Simulation summary

| crystal | space group | system | theory | remark | result |
|---|---|---|---|---|---|
| RuSi | Pm-3m, no. 221 | He_i defect, most stable site, He next to 1 Si and 1 Ru | r²SCAN | - | Bader charge of He -0.20 e; Bader volume of He 3.4 Å³ |
| diamond (C) | - | Be_C–Sn_C pair, charge -1, spin 1/2, about C3v symmetry, nucleus: C with 3 C at 1.50 to 1.51 Å and 1 Sn at 1.93 Å, 3.3 Å from the atom with the most spin, mean of 3 alike | r2SCAN on HSE06 geometries | - | net spin on the atom (in its Voronoi cell) 0.023 electrons |
| amorphous oxide of Ga and Zn in the atomic ratio 1:1 | - | O atom (bonded to 1 Ga and 3 Zn at 1.88 to 2.16 Å), defect-free, quenched sample 7 | r²SCAN | such values missed their lab check; a learned potential made the glass | quadrupole coupling C_Q of ¹⁷O -1.86 MHz; field-gradient asymmetry η 0.70 |
| HfSi2 | Cmcm, no. 63 | C49 structure, axes c < a < b, in shear on (010) along [100], other stresses relaxed | r²SCAN | - | strain energy (at 21% shear strain) 211.8 meV/atom; strain energy (at 22.8% shear strain) 238.8 meV/atom |
| grain boundary diffusion of Ti along the Σ5 (210)[001] symmetric tilt grain boundary in fcc Cu | - | - | GGA-PBEsol | the same calculation in r2SCAN missed its lab check | migration barrier of the pair of substitutional Ti and a vacancy on Cu sites (along [001]) 1.02 eV; migration barrier of the Ti interstitial or interstitialcy (along [001]) 1.43 eV; migration barrier of the Ti interstitial or interstitialcy (along [1-20]) 1.43 eV |
| 3C-SiC | - | Ni_Si defect, 3C polytype, charge 0, spin 1, about Cs symmetry | PBEsol on HSE06 geometries | - | net spin on all the C atoms 0.94 electrons; net spin on all the Ni atoms 0.82 electrons; net spin on all the Si atoms 0.23 electrons |
| Hf | P63/mmc, no. 194 | Mn substituting for Hf at the I2 intrinsic stacking fault on (0001) | RPBE on r2SCAN geometries | not checked against measurements | segregation energy (on the site nearest the fault plane, negative if bound) -0.063 eV; segregation energy (on the lowest site near the fault, negative if bound) -0.097 eV |
| O vacancy near the interface of amorphous HfO2 on monolayer WSe2 | - | 2.5 Å into the amorphous HfO2 from interface 1, at a site bonded to 3 Hf | r2SCAN+rVV10 | one site in one model; one charge is only metastable; the defect moves or rebonds away from this site; a lower structure may be missing; the same calculation in HSE06 missed its lab check | transition level above valence band of monolayer WSe2 (+2/+1) 1.99 eV; transition level above valence band of monolayer WSe2 (+2/0) 1.67 eV |
| monoclinic HfO2 | - | Ba_Hf defect, charge -1, spin 1/2, about C1 symmetry, nucleus: O with 3 Hf at 2.05 to 2.12 Å, 2.66 Å from the atom with the most spin | r2SCAN on HSE06 geometries | this charge is never the stable one | quadrupole coupling eQVzz/h of ¹⁷O -0.56 MHz; net spin on the atom (in its Voronoi cell) 0.029 electrons |
| amorphous oxide of In and Zn in the atomic ratio 1:2 | - | O atom (neighbours Zn at 1.94 Å (which has 5 O), In at 2.08 Å (6 O), In at 2.08 Å (5 O); 3.18 Å from the defect) at an O vacancy holding one H (charge -1; as H on metal; the missing O was bonded to 3 Zn; nearest metals Zn at 1.7 Å, Zn at 1.7 Å, Zn at 2.8 Å, Zn at 3.1 Å and In at 3.1 Å) | LAK ΔSCF on r2SCAN geometries | not checked against measurements; a learned potential made the glass; it may ionize in a larger cell; metals trap two of the electrons, and in HSE06 such forms are almost never as stable as charge +1; includes a lasting rearrangement of the glass; without the cell's charged background, about 0.2 eV higher per unit of positive charge | core-level O 1s binding-energy shift (relative to its element's mean in the defect-free film) -0.60 eV |
| α-cristobalite SiO2(101) with 4.9 single silanols per nm² | - | band of the C-C stretch of CH bonded to two C and Ru (mixed with the bend of CH bonded to two C and Ru; C-C stretch of CH2 bonded to two C; the higher in wavenumber of 2 such; one mode per cell) at the reacting site before the step O-Ru(EtCp)* + N2H4 → O-Ru(NHNH2)* + EtCpH (earlier: Ru(EtCp)(dmpd) binds at O-H and loses dmpd as Hdmpd; dmpd = 2,4-dimethylpentadienyl), 1.6 nm² cell | rev-vdW-DF2 | such values missed their lab check in r2SCAN+rVV10 | harmonic wavenumber 1444 cm-1 |
| Ag→Ru substitution (Ag in place of Ru) at the Σ3 (111)[1-10] symmetric tilt GB in CsCl-structure RuAl | - | one solute atom per 0.62 nm² | RPBE | not checked against measurements; the fracture surfaces are metastable | Rice-Wang change in the work of separation per solute atom (negative if embrittling) (solute at its most stable site on either fracture surface) -2.24 eV |
| PtAl2 | Fm-3m, no. 225 | freestanding 2.29 nm (110) film, 11 atomic layers, 300 K, current along [001] | PBEsol + non-self-consistent spin-orbit coupling on rescaled r2SCAN geometries | not checked against measurements | ballistic conductance per width 17.4 G₀/nm; ballistic conductance per cross-sectional area 0.590 ×10¹⁵ S/m²; ratio to the bulk's ballistic conductance per area 0.678; ratio to the bulk's conductivity (at the same constant relaxation time) 0.440 |
| melt-quenched amorphous InGaZnO4 (quench rate 3 K/ps) | - | Zn atom (bonded to 5 O; to 4 O without the defect; 3.92 Å from the defect) at an O vacancy holding one H (charge +1; as H on metal; the missing O was bonded to 1 In, 1 Ga and 1 Zn; nearest metals Zn at 1.8 Å, In at 2.0 Å, Ga at 2.5 Å, Ga at 3.3 Å and In at 3.7 Å) | r²SCAN | such values missed their lab check; a learned potential made the glass; the sign means little, as η is near 1 | quadrupole coupling C_Q of ⁶⁷Zn 6.4 MHz; field-gradient asymmetry η 0.98 |
| wurtzite Zn0.67Mg0.33O doped with Li on 8.33% of cation sites and charge-compensated by vacancies on 4.17% of the O sites | - | stress-free, one quasi-random Zn28Mg16Li4O46 cell, lowest unconstrained path found for polarization reversal in 48 formula units | r2SCAN+rVV10 | - | volume per cation site (at the transition state) 22.71 Å³; c/a ratio (at the transition state) 1.358; computed band gap (at the transition state) 1.86 eV |
| Al3Sc | Pm-3m | Hf migration by the vacancy mechanism, starting from Hf on Al's site and a vacancy of Al, whose lowest pair has Hf moved to Sc's site, rich limits set by the pure elements or spontaneous vacancies, ignoring other compounds | optB86b-vdW on r2SCAN geometries | the same calculation in r2SCAN missed its lab check; an upper bound; diffusion in real samples may be far faster | activation energy of diffusion with equilibrium vacancies (Al-rich) 2.42 eV; activation energy of diffusion with equilibrium vacancies (Sc-rich) 1.78 eV |
| γ-InSe in space group R3m with Cd on 3.12% of its In sites, N(Cd) = 5.3×10²⁰ cm⁻³ | - | bulk layered crystal, periodic array of neutral dopants, site beside 3 Se and 1 In (in its layer's lower half, along z), at the undoped r2SCAN+rVV10 lattice, site symmetry 3m, no spin-orbit coupling | TASK on r2SCAN+rVV10 geometries | not checked against measurements; another form is close in energy, and other methods may prefer it | dopant scattering potential for holes (rms matrix element times cell volume, between states 0.52 Å⁻¹ apart and 0.36 eV from the band edge) 130 eV Å³ |
| short-circuited capacitor of tetragonal P4mm PbTiO3(001) with Co-terminated CoAl(001) electrodes | - | 16 cation planes thick, ending in TiO2 below and PbO above, CsCl-type CoAl strained to fit the film, abrupt single-domain model, polarized toward the top interface | r2SCAN+rVV10 | not checked against measurements; carriers spilled into the film in r2SCAN+rVV10, so barriers and fields reflect a pinned band edge, not the interface | out-of-plane polarization in the film's middle as a share of the bulk's 80 % |
| GaN (P63mc) with Sc on 1.39% of the Ga sites (6.1×10²⁰ cm⁻³) | - | periodic array of neutral dopants, at the undoped r2SCAN lattice, site symmetry 3m | r²SCAN | not checked against measurements | mean nearest-neighbor distance of Sc 2.060 Å; shortest nearest-neighbor distance of Sc 2.056 Å; longest nearest-neighbor distance of Sc 2.072 Å; displacement of Sc from the lattice site 0.04 Å; mean nearest-neighbor distance of the replaced atom in the undoped host 1.948 Å |
| the second intermediate in the aqueous cleavage of the Ge-Ge bond of Ge(OH)2-Ge on an edge of a ten-atom cage cut from germanium and capped with H, as on a (100) face (a cluster model of germanium) by HF2⁻ | - | 3 further explicit waters, etchant at 1 mol/L, associative path; at this point: with the bond broken and a new group on the center | B3LYP-D4/C-PCM | - | Ge-Ge distance (bond to the leaving group) 4.211 Å; Ge-F distance (new bond) 1.792 Å; angle between the new bond and the bond to the leaving group 145 degrees |
| sixth intermediate in the aqueous cleavage of the Si-N bond of Si(NH2)F2-N(SiH3)2 (a cluster model of silicon nitride) by water (helped by NH3) | - | 3 further explicit waters, etchant at 1 mol/L, associative path; at this point: adduct | B3LYP-D4/C-PCM | - | Si-N distance (bond to the leaving group) 1.985 Å |
| bare θ-TaN(0001), ending in Ta | - | surface Ta atom (bonded to 3 N, and to F and Mo of the adsorbate; 0.1 Å above the adsorbate-free surface's top heavy atom) beside reacted MoF6 (split into F4Mo (on Ta) and 2 × F (on Ta)), coverage 1.12 per nm² | RPBE ΔSCF on r2SCAN+rVV10 geometries | its lab check passed, but had no case like this; the surface is metastable, as it has a lower form; other products may be lower | core-level Ta 4f7/2 binding-energy shift (relative to the substrate's own line) -0.49 eV |
| hafnon (HfSiO4) | - | P_Si–Y_Hf pair, charge -2 | r²SCAN | - | Bader charge of O (one atom 0.5 Å from the defect's centre) -1.48 e; Bader charge of O (one atom 2.2 Å from the defect's centre) -1.47 e; Bader charge of O (one atom 2.4 Å from the defect's centre) -1.45 e; Bader charge of O (one atom 2.7 Å from the defect's centre, the lower in value of 2 sorts there) -1.51 e; Bader charge of O (one atom 2.7 Å from the defect's centre, the higher in value of 2 sorts there) -1.20 e; Bader charge of O (mean over 2 atoms 3.0 Å from the defect's centre, the lower in value of 2 sorts there) -1.50 e |
| MoC | P-6m2, no. 187 | Ag_Mo defect, rich limits set by the pure elements or spontaneous vacancies, ignoring other compounds | PBEsol on r2SCAN geometries | not checked against measurements | solution energy (Mo-rich, Ag from bulk Ag) 5.08 eV; solution energy (C-rich, Ag from bulk Ag) 4.63 eV |